First-principles data

Within DFT-r2SCAN, CsRbF3 (cesium rubidium fluoride) (space group Cm) is found to have an electron effective mass m* of 8.60 mₑ.
Cs2BeCrSe4 (space group Fddd) was studied in r2SCAN+rVV10, where its density of states effective mass for electrons equals 4.0 mₑ, its conduction band effective density of states Nc at room temperature equals 2e+20 cm^-3, its energy of the next same-spin conduction band above the lowest conduction band equals 0.00 eV, its separation between Ec↑ and Ec↓ equals 1.09 eV, its effective mass of holes equals 3.3 mₑ and its effective hole mass for density of states calculations equals 3.0 mₑ.
Within DFT-r2SCAN, FeCoRhPt intermetallic (space group I-4m2) is found to have an interband part of Im ε(ω) at a photon energy of 0.5 eV of 31, an interband part of Im ε(ω) at a photon energy of 0.75 eV of 41, an interband part of Im ε(ω) at a photon energy of 1 eV of 37, an interband part of Im ε(ω) at a photon energy of 1.25 eV of 29, an interband part of Im ε(ω) at a photon energy of 1.5 eV of 28 and an interband part of Im ε(ω) at a photon energy of 2 eV of 30.
Within DFT-r2SCAN, vanadinite (Pb5V3O12Cl) is found to have a density of states effective mass for electrons of 4.8 mₑ, a conduction band effective density of states Nc at room temperature of 2.7e+20 cm^-3, a ΔE to next CB of 0.09 eV, an effective mass of holes of 1.3 mₑ, an effective hole mass for density of states calculations of 2.0 mₑ and a Nv at room temperature of 7e+19 cm^-3.
RhZnSn4 intermetallic (space group I4/mcm) was studied in DFT-r2SCAN, where its hyperbolic bandwidth equals 0.00 eV and its average interband ε₂ between 800 and 2500 nm equals 48.
Within r2SCAN+rVV10, CsGd2CuSeS3 (space group Cmcm) is found to have a formation enthalpy of -1.9 eV/atom.
Within DFT-r2SCAN, MnCu5Ga2 intermetallic (space group P4/mmm) is found to have a Mn 3d contribution to N(EF) in states per eV per Mn atom of 0.39, a Cu 3d contribution to N(EF) in states per eV per Cu atom of 0.076, a Ga 4s contribution to N(EF) in states per eV per Ga atom of 0.048 and a Ga 4p contribution to N(EF) in states per eV per Ga atom of 0.33.
NaSr2CrF8 (sodium strontium chromium fluoride) (space group P21/c) was studied in r2SCAN+U, where its hull distance equals 0.0 meV per atom and its density equals 4.03 g/cm³.
The 189Os Mössbauer resonance in UOs4P12 (uranium osmium phosphide) (space group Im-3) was studied in DFT-r2SCAN, where its Os Mössbauer isomer shift with respect to the ¹⁸⁹Ir source equals -0.04 mm/s.
Cs2EuI2Cl2 (space group I4/mmm) was studied in r2SCAN+rVV10 shifted to the HSE06 gap, where its RI at 589 nm (polarization ⊥ c) equals 1.71 and its c-axis refractive index at 589 nm equals 1.73.
GaSnBiTe (space group R3m) was studied in r2SCAN+rVV10, where its Te 5s contribution to N(EF) in states per eV per Te atom equals 0.002 and its Te 5p contribution to N(EF) in states per eV per Te atom equals 0.041.
Within DFT-r2SCAN, Ba4ScIr3O12 (barium scandium iridium oxide) (space group R-3m) is found to have a Ba 5d contribution to N(EF) in states per eV per Ba atom of 0.067, a Sc 3d contribution to N(EF) in states per eV per Sc atom of 0.046, an Ir 5d contribution to N(EF) in states per eV per Ir atom of 1.28 and an O 2p contribution to N(EF) in states per eV per O atom of 0.28.
Ca3Zn2Al9 intermetallic (space group Immm) was studied in DFT-r2SCAN, where its rigidity modulus equals 42.1 GPa, its elastic modulus equals 103 GPa, its transverse contraction ratio equals 0.22, its density equals 2.97 g/cm³, its bulk modulus equals 61.9 GPa and its elastic anisotropy index Aᵁ equals 0.07.
Li2Ca2Si2O7 (space group P6122) was studied in DFT-HSE06, where its calculated minimum direct energy gap equals 6.80 eV and its calculated Eg (with SOC) equals 6.61 eV.
SrIrZn2 (space group R3m) was studied in DFT-r2SCAN, where its R at λ = 450 nm equals 56 %, its R at λ = 550 nm equals 54 %, its R at λ = 633 nm equals 58 % and its R at λ = 650 nm equals 58 %.
PtCu4Au5 intermetallic (space group P4/mmm) was studied in DFT-r2SCAN, where its interband part of Im ε(ω) at a photon energy of 0.5 eV equals 76, its interband part of Im ε(ω) at a photon energy of 0.75 eV equals 23, its interband part of Im ε(ω) at a photon energy of 1 eV equals 13, its interband part of Im ε(ω) at a photon energy of 1.25 eV equals 10, its interband part of Im ε(ω) at a photon energy of 1.5 eV equals 10 and its interband part of Im ε(ω) at a photon energy of 2 eV equals 10.
Within DFT-HSE06, C10H9F3N2O (space group P21) is found to have a calculated minimum direct energy gap of 3.87 eV and a calculated Eg (with SOC) of 3.86 eV.
Within DFT-r2SCAN, ZrIn3 intermetallic (space group I4/mmm) is found to have an electronic density of states at the Fermi level N(EF) of 0.32 per eV per atom.
Hf2TiRu3 (space group P4/mmm) was studied in DFT-r2SCAN, where its unscreened intraband plasma energy equals 4.27 eV, its energy of the lowest plasmon mode equals 12.65 eV, its solar absorptance of an opaque sample equals 46 %, its daylight transmission at 10 nm thickness equals 15 %, its hyperbolic bandwidth equals 0.00 eV and its average interband ε₂ between 800 and 2500 nm equals 23.
Within DFT-r2SCAN, Hf3NiRh2Al3 intermetallic (space group P-62m) is found to have a mean Bader charge on hafnium atoms of 1.59 e, a mean Bader charge on nickel atoms of -3.06 e, a mean Bader charge on rhodium atoms of -2.58 e and a mean Bader charge on aluminum atoms of 1.15 e.
Y6AuSe3S2 (space group C2/m) was studied in DFT-r2SCAN, where its Y 4d contribution to N(EF) in states per eV per Y atom equals 0.53, its Au 5d contribution to N(EF) in states per eV per Au atom equals 0.053, its Se 4p contribution to N(EF) in states per eV per Se atom equals 0.080 and its S 3p contribution to N(EF) in states per eV per S atom equals 0.049.
Within r2SCAN+U shifted to the HSE06 gap, CdFe2AsO4 (space group C2/c) is found to have a n(589 nm) at 4° from c of 0.41, an index of refraction along b at a wavelength of 589 nm of 2.82 and a refractive index at 589 nm for light polarized almost perpendicular to the bc plane of 2.82.
When MnO2 (pyrolusite, P42/mnm) is measured, the refractive index is 2.4 (at 589 nm). manganese dioxide (space group R-3m) was studied in r2SCAN+U+rVV10 shifted to the HSE06 gap, where its static refractive index n(0) equals 2.48, its electronic contribution to the dielectric constant equals 6.15, its index of refraction n for 589 nm light equals 2.63, its static electronic birefringence equals 0.510, its birefringence at 589 nm equals 0.583 and its Abbe number (νd) equals 13.
Ba2YMn2F11 (space group P32) was studied in r2SCAN+U, where its mean Ba Bader volume equals 23.6 Å^3, its mean Y Bader volume equals 12.2 Å^3, its mean Mn Bader volume equals 10.4 Å^3 and its mean F Bader volume equals 14.5 Å^3.
SrCa2Ag intermetallic (space group Pnma) was studied in DFT-r2SCAN, where its closest Ca–Ag contact distance equals 3.13 Å and its closest Sr–Ag contact distance equals 3.23 Å.
Sr2AuSi2 (space group C2/m) was studied in DFT-r2SCAN, where its unscreened intraband plasma energy equals 2.48 eV, its unscreened plasma energy (minimum over polarisation directions) equals 1.52 eV, its energy of the lowest plasmon mode equals 12.50 eV, its solar absorptance of an opaque sample equals 57 %, its daylight transmission at 10 nm thickness equals 33 % and its hyperbolic bandwidth equals 0.08 eV.
TaMnNi intermetallic (space group Imma) was studied in DFT-r2SCAN, where its electronic density of states at the Fermi level N(EF) equals 1.03 per eV per atom.
Within DFT-r2SCAN, Rh2GeAs (space group P21/m) is found to have an interband part of Im ε(ω) at a photon energy of 3 eV of 17 and an interband part of Im ε(ω) at a photon energy of 5 eV of 13.
Within DFT-r2SCAN, YScAgGa intermetallic (space group F-43m) is found to have an interband part of Im ε(ω) at a photon energy of 3 eV of 11 and an interband part of Im ε(ω) at a photon energy of 5 eV of 8.0.
VCo5Pt6 intermetallic (space group Immm) was studied in DFT-r2SCAN, where its mean Bader charge on vanadium atoms equals 1.36 e, its mean Bader charge on cobalt atoms equals 0.53 e and its mean Bader charge on platinum atoms equals -0.67 e.
Within r2SCAN+rVV10, Nb2Se9 (space group C2/c) is found to have an electron effective mass m* of 0.92 mₑ.
Er2YbS4 (space group Pnma) was studied in DFT-r2SCAN, where its net spin moment μS calculated with spin-orbit coupling, not counting the Er 4f electrons equals 0.07 μB per formula unit.